We ran DFT-LDA on CdGe2Cl6 (P-3m1, No. 164) and found that its G_VRH is 12.03 GPa, its modulus of elasticity (Hill average) is 31.29 GPa, its single-crystal elastic constant C11 is 56.15 GPa, its single-crystal elastic constant C12 is 21.24 GPa and its single-crystal elastic constant C13 is 16.54 GPa. We ran PET-OMAD-S+D3(BJ) (machine-learned potential) on Zr3Si3N8 (P-6) and found that its G_VRH is 17.74 GPa, its modulus of elasticity (Hill average) is 49.19 GPa, its single-crystal elastic constant C11 is 78.75 GPa, its single-crystal elastic constant C12 is 69.94 GPa, its single-crystal elastic constant C13 is 27.58 GPa and its single-crystal elastic constant C33 is 286.4 GPa. When rhombohedral germanium selenide is calculated with PET-MAD-S 1.6 (machine-learned potential), the G_VRH is 21.74 GPa, the modulus of elasticity (Hill average) is 52.89 GPa, the single-crystal elastic constant C11 is 83.32 GPa, the single-crystal elastic constant C12 is 20.72 GPa, the single-crystal elastic constant C13 is 24.61 GPa and the single-crystal elastic constant C33 is 25.37 GPa. When SnSi7 (P-43m, No. 215) is calculated with SevenNet-l3i5 (machine-learned potential), the G_VRH is 39.42 GPa, the modulus of elasticity (Hill average) is 100.8 GPa, the single-crystal elastic constant C11 is 118.2 GPa, the single-crystal elastic constant C12 is 54.22 GPa and the single-crystal elastic constant C44 is 45.33 GPa. When NaLaZr2O6 (Cmmm, No. 65) is calculated with MACE-MPA-0 (machine-learned potential), the G_VRH is 81.52 GPa, the modulus of elasticity (Hill average) is 206.8 GPa, the Hill-averaged Poisson ratio is 0.269, the longitudinal sound velocity v_l (polycrystalline) is 7.007 km/s, the speed of sound (shear waves, polycrystal) is 3.942 km/s and the θ_D^el is 542.6 K. We ran MACE-MPA-0+D3(BJ) (machine-learned potential) on In6P4SbAs (Cm, No. 8) and found that its G_VRH is 24.50 GPa and its modulus of elasticity (Hill average) is 65.27 GPa. We ran SevenNet-l3i5 (machine-learned potential) on HgZnSe2 (P3m1, No. 156) and found that its G_VRH is 15.80 GPa, its modulus of elasticity (Hill average) is 42.64 GPa, its single-crystal elastic constant C11 is 65.83 GPa, its single-crystal elastic constant C12 is 38.20 GPa, its single-crystal elastic constant C13 is 32.33 GPa and its single-crystal elastic constant C33 is 89.67 GPa. When AlB4P5 (Cm, No. 8) is calculated with PET-OMAD-S (machine-learned potential) (remark: doubtful: the cell isn't fully relaxed), the G_VRH is 104.6 GPa, the modulus of elasticity (Hill average) is 251.2 GPa, the Hill-averaged Poisson ratio is 0.201, the H_V (empirical estimate) is 15.79 GPa, the longitudinal sound velocity v_l (polycrystalline) is 9.865 km/s and the speed of sound (shear waves, polycrystal) is 6.037 km/s.